formula, case, theory, remark, "shift in Al 2p3/2 binding energy from that of Al bonded to 2 C and Cl in gas-phase dimethylaluminum chloride (DMAC), after adding the surface's pre-adsorption work function [eV]", "initial-state part of the Al 2p3/2 shift (relative to Al bonded to 2 C and Cl in gaseous AlMe2Cl, after adding the adsorbate-free surface's work function) [eV]", "final-state (screening) part of the Al 2p3/2 shift (relative to Al bonded to 2 C and Cl in gaseous AlMe2Cl, after adding the adsorbate-free surface's work function) [eV]"
bare Ir(111), "Al atom (bonded to 2 C and Cl, and to 3 Ir of the surface) of intact adsorbed AlMe2Cl, coverage 0.98 per nm²", r2SCAN ΔSCF on r2SCAN+rVV10 geometries, "not checked against measurements; partly dissociated, with a bond stretched by over 18%", -1.97, 0.91, -2.88